ordered BiSbS1.5Te0.75Se0.75 in Pm
functional: SevenNet-0+D3(BJ) (machine-learned potential)
formation enthalpy: -0.30 eV/atom

NiRuSi4 in P4/mmm, (101) surface plane, 6.4 Å thick
functional: DFT (PBE)
work function: 4.97 eV

Al2B2N2AsP in Pmm2
functional: DFT-LDA
calculated energy gap: 0.00 eV

WNbSSe3 in P3m1, sulfur-site iodine, 1/4 substitution
functional: TPSS
remark: doubtful: it includes the strain energy of another functional's geometry
energy of substitution: 1.42 eV

TaTiC2 in Pmmn, titanium-site tungsten, 1/8 substitution
functional: DFT (PBEsol)
average DOS within approximately ±0.4 eV of the Fermi level: 0.298 states/eV per atom

TaZrC2 in R-3m
functional: MACE-MPA-0 (machine-learned potential)
formation enthalpy: -0.83 eV/atom

TaTiGe2Si2 in C2, (100) surface plane, 6.5 Å thick
functional: DFT (PBE)
surface energy γ: 1.68 J m⁻²

GeSiO4 in P-421m
functional: DFT (PBEsol)
a-axis lattice constant: 4.319 angstrom
unit-cell edge length c: 5.596 angstrom

ordered Hf0.5Zr0.5O2 in Pmmn, zirconium-site yttrium, 1/8 substitution
functional: MACE-MPA-0+D3(BJ) (machine-learned potential)
energy of substitution: 1.21 eV

Cr2CdSe4 in I41/amd
functional: mBJ
largest local magnetic moment (spin contribution): 2.872 μ_B

NiRu2 in P-3m1, (11-20) surface plane, 3.9 Å thick
functional: DFT (PBE)
work function: 4.34 eV

Mg4SSe3 in P-6m2, (11-20) surface, 4.5 Å film
functional: DFT (PBEsol)
calculated Eg^dir: 2.665 eV

NiPtGeSi in Pmc21
functional: DFT (PBEsol)
average DOS within approximately ±0.2 eV of the Fermi level: 0.279 states/eV per atom

AlBNSb in R3m, (11-20) surface, 8.5 Å film
functional: DFT (PBEsol)
surface energy γ: 0.53 J m⁻²

ReMoS4 in C2/m, 2D sheet, 1 ML
functional: r2SCAN+rVV10
work function: 4.59 eV

Mo2WNb in Cmm2, neutral molybdenum monovacancy (14-fold site), relative to the pure elements, supercell of 36 atoms
functional: r2SCAN meta-GGA
remark: doubtful: it includes the strain energy of another functional's geometry
E_f: 3.97 eV

ordered Cd0.5Hg0.5S0.5Se0.5 in R3m, (11-20) surface plane, 4.2 Å thick
functional: PET-OMat-S (machine-learned potential)
surface energy γ: 0.16 J m⁻²

FePdSi4 in R-3m, Ni substituting for Pd, 1 in 4
functional: r2SCAN meta-GGA
a-axis lattice constant: 3.861 angstrom
unit-cell edge length c: 19.09 angstrom
average distance from the dopant site to its 8 nearest neighbors: 2.343 angstrom
relative change in volume per atom: -3.288 %

GeSiCSn in R3m, neutral silicon monovacancy, relative to the pure elements, supercell of 28 atoms
functional: AM05
remark: doubtful: it includes the strain energy of another functional's geometry
E_f: 2.65 eV

GaSb, (110) surface slab, ≈9 Å thick, Sb → N substitution at the outermost Sb sites
functional: r2SCAN meta-GGA
average DOS within approximately ±0.2 eV of the Fermi level: 0.507 states/eV per atom

Ga4ScAl3O12 in P1
functional: DFT (PBEsol)
average volume per atom: 10.4 A^3/atom

ordered Sc0.5In0.5N in P4/mmm
functional: DFT (PBEsol)
elastic stiffness constant C33: 314.4 GPa
elastic stiffness constant C44: 130.0 GPa
ν_VRH: 0.242
longitudinal sound velocity vl (polycrystalline): 7.402 km s⁻¹
transverse elastic wave velocity in the polycrystal: 4.320 km s⁻¹
elastic-constant Debye temperature TD: 625.2 K

ordered Sn0.5Ge0.5S0.5Te0.5 in R3m
functional: DFT (PBEsol)
a-axis lattice constant: 4.106 angstrom
unit-cell edge length c: 20.48 angstrom
volumetric mass density: 5.849 g cm⁻³
avg. NN distance rNN: 2.784 angstrom
closest atom–atom distance: 2.740 angstrom

MoW2Si6 in C2/m, (001) surface plane, 8.9 Å thick
functional: r2SCAN meta-GGA
surface energy γ: 2.92 J m⁻²

Sn2CuAu in Pnnm
functional: DFT (PBE)
average DOS within approximately ±0.2 eV of the Fermi level: 0.337 states/eV per atom

zinc blende ZnS in F-43m
functional: DFT (PBE)
a-axis lattice constant: 5.447 angstrom
measured: a = 5.41 Å (cubic, 300 K)

AgAu in P4/mmm
functional: DFT-LDA
average volume per atom: 16.3 A^3/atom

K2Na3Cl5 in I4/mmm, (100) surface, 8.4 Å film
functional: r2SCAN meta-GGA
CBM depth below vacuum: 1.22 eV

AsP in R3m, (11-20) surface plane, 5.4 Å thick
functional: DFT (PBEsol)
CBM depth below vacuum: 4.74 eV

ordered Cd0.5Zn0.5Se in P3m1
functional: SevenNet-0+D3(BJ) (machine-learned potential)
average volume per atom: 25.6 A^3/atom

ordered Sn0.5Si0.25Ge0.25O2 in I-4
functional: PBE+D3
remark: doubtful: it includes the strain energy of another functional's geometry
formation enthalpy: -1.76 eV/atom

LaBN2 in P-1, O substituting for N (site 5 of 6), 1 in 12
functional: DFT (PBEsol)
energy of substitution: -2.20 eV